First-principles data

Calculations on Ru$_5$CuAl$_6$ [Cmmm, orthorhombic] with PET-OMat-S (machine-learned potential) yield a Hill-averaged shear modulus G$_H$ of 97.28 GPa, an E$_{VRH}$ of 247.2 GPa, a VRH Poisson's ratio of 0.271, a speed of sound (longitudinal, polycrystalline) of 6.428 km/s, a v$_t$ (polycrystal) of 3.605 km/s and an elastic Debye temperature θ$_D$ of 501.5 K.
Calculations on UFe2P2 (uranium iron phosphide) [P4/nmm, no. 129] (biaxial ε_∥ = +1.5%, (001) plane) with PBEsol yield a perpendicular strain ε$_⊥$ along the (001) normal of -1.292 %.
With r2SCAN, we obtain for W$_5$Co [Cmmm, orthorhombic] (ε_[100] = -0.75%, uniaxial) a magnetic moment per atom of 0.4 μB/atom.
With r2SCAN, we obtain for HgCdSeTe [Pmm2] (Pmm2 order with 67% unlike pairs) a D$_{calc}$ of 6.683 g/cm^3 and a mean distance to the closest neighbouring atom of 2.724 angstrom.